## MnFe₆Al₅ [Cmmm]
MGGAC results
calculated energy gap: 0.0 eV

## Sc2CoCrO6 [R-3]
DFT-HSE06 results
calculated energy gap: 3.6 eV

## Al₃Cu₃SeS₅ [P31m], at the lattice parameters of Sc₃Cu₃SeS₅
DFT-PBEsol results
calculated energy gap: 0.6 eV

## Ag3Cu3Sn2 [R3m]
DFT-r2SCAN results
calculated energy gap: 0.0 eV

## NbMn₂Ga [Fm3̄m], ↑↓↑↓ spin stacking of (001) planes
DFT-HSE06 results
calculated energy gap: 0.0 eV

## W₂Co₃PtNi₂ [Pmm2], uniaxial [001] strain of +1.5%, laterally clamped
DFT-r2SCAN results
calculated energy gap: 0.0 eV

## TaMo₆ [R3̄m]
DFT-HSE06 results
calculated energy gap: 0.0 eV

## ordered Sn₀.₈Ge₀.₂S₀.₈Se₁.₂ [P3m1]
PBE0 results
remark: doubtful: the run may have ended in a false, metastable or unconverged electronic or spin state
calculated energy gap: 1.4 eV

## C₈H₆CrS₄ [P1̄]
GW (G0W0 from r2SCAN) results
calculated energy gap: 3.1 eV

## HgIn2PbI3Cl [P1], Cm order with 42% unlike pairs
N12 results
calculated energy gap: 1.2 eV

## Mn₆Fe₃Co₂Ni [Cm]
HSEsol results
calculated energy gap: 0.0 eV

## ordered In₀.₁₂₅Al₀.₈₇₅As₀.₈₇₅P₀.₁₂₅ [Cm], at 2 GPa
DFT-HSE06 results
calculated energy gap: 2.0 eV

## SbTeBr [P3m1]
DD-RSH-CAM results
calculated energy gap: 1.3 eV

## WSn₂ [Fddd], at the lattice parameters of CrSn₂
DFT-HSE06 results
calculated energy gap: 0.0 eV

## RbLiZnS₂ [I4̄m2]
AM05 results
calculated energy gap: 2.7 eV

## MnO [P6₃mc], at the lattice parameters of CdO
DFT-r2SCAN results
calculated energy gap: 0.0 eV
experiment: unstrained MnO (Fm-3m): band gap 3.7 eV